{"compound": "antimony triselenide", "space_group": "Pnma", "system": "two-dimensional (2D) nanosheet, 1-layer", "method": "PBE+D3(BJ)", "energy of cleavage [J m-2]": 0.55}
{"compound": "SnMoS2Se2", "space_group": "Pm", "system": "sheet, 1 layer", "method": "GGA-PBE", "work function [eV]": 5.78}
{"compound": "PdNi", "space_group": "Pmmn", "system": "(100) facet, thickness t = 5.4 Å", "method": "GGA-PBE", "total magnetic moment per atom [μB/atom]": 0.57}
{"compound": "Ti2PbC MAX phase", "system": "hafnium replacing titanium, 1-in-16 replacement", "method": "GGA-PBE", "D(E) averaged from about 0.4 eV below to about 0.4 eV above EF [states/eV per atom]": 0.531}